PET-OMat-S (machine-learned potential) gives TiW₂ [I4/mmm] a shear modulus (Hill average) of 57.96 GPa, a Young's modulus (Hill average) of 158.9 GPa, an elastic constant C11 of 309.9 GPa, an elastic constant C12 of 157.2 GPa, an elastic constant C13 of 159.1 GPa and an elastic constant C33 of 281.6 GPa.

r2SCAN+rVV10 gives chalcopyrite AgAlTe₂ a calculated band gap of 1.66 eV. In experiments on it, the band gap is 2.35 eV (chalcopyrite).